First-principles data

| compound | symmetry | theory | electron density of states mass [m_e] | effective density of conduction states at 300 K [per cm³] | distance to the next conduction band [eV] | hole mass [m_e] | hole density of states mass [m_e] | effective density of valence states at 300 K [per cm³] |
|---|---|---|---|---|---|---|---|---|
| NaLi3SiO4 | I41/a | r²SCAN | 0.56 | 1.1e+19 | 1.77 | 13 | 14 | 1.3e+21 |